bare Pt(111), Cl atom (bonded to Mo, and to Pt of the surface; Cl-Mo 2.37 Å, Cl-surface Pt 2.53 Å) of intact adsorbed MoO2Cl2, coverage 0.94 per nm² by r2SCAN on r2SCAN+rVV10 geometries (remark: partly dissociated, with a bond stretched by over 18%) → Bader atomic charge q(Cl) in the electronic ground state -0.43 e, final-state Bader charge of Cl, including the core-hole charge 0.03 e, Bader electrons gained by the adsorbate upon core-hole creation (overestimates the charge transfer) 0.68
uncovered (0001) face of cobalt, Cl atom (in Cl4W; bonded to W, and to Co of the surface; one of 3 alike) of the adsorbed product of the step WCl5 → WCl4* + Cl*, coverage = 1.19/nm2 by r2SCAN on r2SCAN+rVV10 geometries (remark: the program warned about the relaxation's electronic state; the product may have lower forms) → Bader atomic charge q(Cl) in the electronic ground state -0.55 e, final-state Bader charge of Cl, including the core-hole charge -0.02 e, Bader electrons gained by the adsorbate upon core-hole creation (overestimates the charge transfer) 0.72, range of initial-state Cl 2p3/2 core-level shifts among like atoms (max − min) 0.27 eV
uncovered (100) face of copper, Cl atom (bonded to Mo) of intact adsorbed MoO2Cl2, coverage = 0.99/nm2 by r2SCAN on r2SCAN+rVV10 geometries (remark: at best metastable, as a reacted form is lower; a charge-transfer final state, so the main line may lie higher) → final-state Bader charge of Cl, including the core-hole charge 0.03 e, Bader electrons gained by the adsorbate upon core-hole creation (overestimates the charge transfer) 0.78
bare Ta(110), Cl atom (bonded to 3 Ta of the surface; one of 2 alike) of reacted Cl2 (split into 2 × Cl (on Ta)), coverage 0.81 per nm² by r2SCAN on r2SCAN+rVV10 geometries (remark: other products may be lower) → Bader atomic charge q(Cl) in the electronic ground state -0.72 e, final-state Bader charge of Cl, including the core-hole charge -0.17 e, Bader electrons gained by the adsorbate upon core-hole creation (overestimates the charge transfer) 0.46
Ti₂AlN in #194, Cl interstitial migration, barrier-top configuration for diffusion confined to the (001) plane, Cl bonded to 3 Al, 3 Ti, 1 N by r2SCAN → Bader charge on Cl -1.46 e, chlorine atomic volume V from Bader partitioning 18.1 Å3
bare TiSi₂ (001) substrate (C54 phase), Cl atom (bonded to Si) of intact adsorbed SiH3Cl, coverage = 0.64/nm2 by r2SCAN on r2SCAN+rVV10 geometries (remark: the thin slab distorts; the surface is metastable, as it has a lower form; at best metastable, as a reacted form is lower) → Bader atomic charge q(Cl) in the electronic ground state -0.77 e, final-state Bader charge of Cl, including the core-hole charge -0.06 e, Bader electrons gained by the adsorbate upon core-hole creation (overestimates the charge transfer) 0.56
(1̄11)-oriented monoclinic HfO₂ after surface hydroxylation (2.3 × 10¹⁴ terminal and 2.3 × 10¹⁴ bridging OH groups/cm²), Cl atom (in CH3Cl2Si; bonded to Si; accepting an H bond from O) of reacted SiMeCl3 (split into CH3Cl2Si (on Hf and O) and Cl (on Hf)), coverage = 0.76/nm2 by r2SCAN on r2SCAN+rVV10 geometries (remark: other products may be lower) → Bader atomic charge q(Cl) in the electronic ground state -0.76 e, final-state Bader charge of Cl, including the core-hole charge 0.02 e, Bader electrons gained by the adsorbate upon core-hole creation (overestimates the charge transfer) 0.14
4H-SiC, C-site Cl complexed with Si-site Mg, 4H polytype, charge -1, on the C site with 4 Si at 1.88 to 1.90 Å and the Si site with 4 C at 1.88 to 1.89 Å, atom: Cl with 3 Si at 2.20 to 2.60 Å and 1 Mg at 2.30 Å, part of the defect by r2SCAN → ground-state q_Bader(Cl) -0.92 e
Ge(100)-(2×1), with one H on each dimer atom, Cl atom (in ClFH; bonded to H and F) of reacted ClF3 (split into ClF (on H) and 2 × F (on Ge)), coverage 0.78 per nm² by r2SCAN on r2SCAN+rVV10 geometries (remark: other products may be lower) → Bader atomic charge q(Cl) in the electronic ground state 0.14 e
clean In₀.₅Ga₀.₅As(110) surface, Cl atom (bonded to Ga of the surface) of reacted SiH2Cl2 (split into ClH2Si (on As) and Cl (on Ga)), coverage = 0.69/nm2 by r2SCAN on r2SCAN+rVV10 geometries (remark: the alloy is an ordered stand-in; other products may be lower) → Bader atomic charge q(Cl) in the electronic ground state -0.63 e, final-state Bader charge of Cl, including the core-hole charge 0.05 e, Bader electrons gained by the adsorbate upon core-hole creation (overestimates the charge transfer) 0.27